| crystal | space group | system | functional | remark | result |
|---|---|---|---|---|---|
| rhombohedral MgTi2C | #166 | - | TM | - | density of electronic states g(E) within roughly 0.2 eV on either side of the Fermi level 0.556 states/eV per atom; mean Fermi velocity ⟨v_F⟩ 2.676 10⁵ m/s |
| trigonal Zr3RuRh2 | #164 | (10-10) face, film thickness 11.9 Å | rMS-RPBEl | - | density of electronic states g(E) within roughly 0.2 eV on either side of the Fermi level 0.780 states/eV per atom |
| hexagonal WCo | #194 | (10-10) face, film thickness 4.1 Å | DFT-PBEsol | - | density of electronic states g(E) within roughly 0.2 eV on either side of the Fermi level 1.477 states/eV per atom |
| tetragonal Hf2CoN2 | #139 | (001) face, film thickness 5.8 Å | DFT-HSE06 | - | density of electronic states g(E) within roughly 0.2 eV on either side of the Fermi level 0.166 states/eV per atom; maximum site-projected spin moment 1.330 μB |
| YbPb3 | - | (111) slab, ~8 Å thick, outermost Pb replaced by Sn | HISS | - | density of electronic states g(E) within roughly 0.2 eV on either side of the Fermi level 0.479 states/eV per atom |
| trigonal Zr2CuZn6 | #164 | (0001) face, film thickness 11.0 Å | DFT-r2SCAN | - | density of electronic states g(E) within roughly 0.2 eV on either side of the Fermi level 0.808 states/eV per atom |
| MgRhZn | - | (001) slab, film thickness ~14 Å, plane indexed on the ordered lattice | DFT-PBEsol | - | density of electronic states g(E) within roughly 0.2 eV on either side of the Fermi level 0.475 states/eV per atom |
| tetragonal Ti3WNi2 | #123 | (101) face, film thickness 11.7 Å | DFT (LDA) | - | density of electronic states g(E) within roughly 0.2 eV on either side of the Fermi level 1.253 states/eV per atom |
| orthorhombic BaCu2Ga5 | #71 | (010) face, film thickness 10.6 Å | HSE12s | - | density of electronic states g(E) within roughly 0.2 eV on either side of the Fermi level 0.278 states/eV per atom |
| La5RuTe4 | - | (001) film, about 10 Å thick (on the ordered crystal's own axes), with Ir for the outermost Ru | DFT-r2SCAN | - | density of electronic states g(E) within roughly 0.2 eV on either side of the Fermi level 0.724 states/eV per atom |
| cubic CoAl12 | #204 | (001) face, film thickness 7.4 Å | DFT (LDA) | doubtful: the k-mesh, or the interpolation on it, may be too coarse | density of electronic states g(E) within roughly 0.2 eV on either side of the Fermi level 0.503 states/eV per atom |
| BaScAu | P4/nmm | (100) surface, 12.0 Å film | DFT-r2SCAN | - | density of electronic states g(E) within roughly 0.2 eV on either side of the Fermi level 1.345 states/eV per atom |
| orthorhombic Pt5AgZn6 | #65 | (010) face, film thickness 18.0 Å | WC | - | density of electronic states g(E) within roughly 0.2 eV on either side of the Fermi level 0.287 states/eV per atom |
| Ti3Ru3Ni2Al2 | Amm2 | (010) surface, 4.1 Å film | DFT-PBEsol | - | density of electronic states g(E) within roughly 0.2 eV on either side of the Fermi level 0.695 states/eV per atom |
| ThAu2Si2 | I4/mmm | (100) surface, 6.5 Å film | DFT-r2SCAN | - | density of electronic states g(E) within roughly 0.2 eV on either side of the Fermi level 0.499 states/eV per atom |
| La2PdAl6 | - | (10-10) slab, thickness ≈ 10 Å, indices referred to the ordered cell, In substituted for the outermost Al | MS0 | - | density of electronic states g(E) within roughly 0.2 eV on either side of the Fermi level 0.426 states/eV per atom |
| NbW2 | Cmmm | (100) surface, 9.5 Å film | r2SCAN+SOC | - | density of electronic states g(E) within roughly 0.2 eV on either side of the Fermi level 0.798 states/eV per atom |
| tetragonal Mg4In4Sn | #139 | (001) face, film thickness 8.8 Å | HSEsol | - | density of electronic states g(E) within roughly 0.2 eV on either side of the Fermi level 0.374 states/eV per atom |
| hexagonal LaIrZn | #187 | (11-20) face, film thickness 10.8 Å | DFT-r2SCAN | - | density of electronic states g(E) within roughly 0.2 eV on either side of the Fermi level 0.454 states/eV per atom |
| Mn3Ga2Al2 | - | (100) slab, film thickness ~8 Å, plane indexed on the ordered lattice | DFT-r2SCAN | - | density of electronic states g(E) within roughly 0.2 eV on either side of the Fermi level 0.549 states/eV per atom; spin polarization around the Fermi energy -32.78 %; maximum site-projected spin moment 3.647 μB |
| tetragonal Sc4AgZn | #123 | (110) face, film thickness 9.2 Å | r2SCAN+rVV10 | - | density of electronic states g(E) within roughly 0.2 eV on either side of the Fermi level 1.239 states/eV per atom |
| monoclinic Mo2ReSe6 | #8 | - | MS-B86bl | - | density of electronic states g(E) within roughly 0.2 eV on either side of the Fermi level 0.447 states/eV per atom |
| WAl | - | (001) slab, ~12 Å slab cut parallel to the {100} planes of the cubic parent structure | optB86b-vdW | - | density of electronic states g(E) within roughly 0.2 eV on either side of the Fermi level 0.212 states/eV per atom |
| orthorhombic Mg2Rh3Si | #65 | (010) face, film thickness 12.7 Å | r2SCAN+SOC | - | density of electronic states g(E) within roughly 0.2 eV on either side of the Fermi level 0.329 states/eV per atom |